First-principles data

* deposition of NbSi2(s) from NbBr5(g) and 13/4 SiH2Cl2(g), releasing 5/4 SiBr4(g) and 13/2 HCl(g): optB88-vdW//rev-vdW-DF2 (remark: this method missed its lab check, putting depositions too far uphill) electronic reaction energy 3.87 eV, reaction free energy with each gas at 1 bar (200 °C) 1.89 eV, reaction free energy with each gas at 1 bar (300 °C) 1.50 eV, reaction free energy with each gas at 1 bar (400 °C) 1.11 eV
* reaction MoOCl4(g) + 7/2 SiH2I2(g) → MoSi2(s) + 5/6 SiCl4(g) + 2/3 SiClI3(g) + H2O(g) + 5 HI(g): r2SCAN+rVV10//rev-vdW-DF2 (remark: this method missed its lab check, putting depositions too far uphill) electronic reaction energy -0.91 eV, reaction free energy with each gas at 1 bar (200 °C) -2.48 eV, reaction free energy with each gas at 1 bar (300 °C) -2.79 eV, reaction free energy with each gas at 1 bar (400 °C) -3.10 eV
* the reaction Ru(MeCp)2(g) + 5 chd(g) → Ru(s) + 5 C6H6(g) + 6 C2H4(g), chd: 1,3-cyclohexadiene: rev-vdW-DF2 (remark: this method missed its lab check, putting depositions too far uphill) electronic reaction energy 0.31 eV, reaction free energy with each gas at 1 bar (200 °C) -3.76 eV, reaction free energy with each gas at 1 bar (300 °C) -4.52 eV, reaction free energy with each gas at 1 bar (400 °C) -5.29 eV
* reaction 9 RhSi(s) + Rh(acac)3(g) → 2 Rh5Si3(s) + 3 SiO2(s) + 39/4 C(s) + 21/4 CH4(g), acac: acetylacetonate: RPBE//rev-vdW-DF2 (remark: this method missed its lab check, putting depositions too far uphill) electronic reaction energy -13.93 eV, reaction free energy with each gas at 1 bar (200 °C) -16.34 eV, reaction free energy with each gas at 1 bar (300 °C) -16.77 eV, reaction free energy with each gas at 1 bar (400 °C) -17.17 eV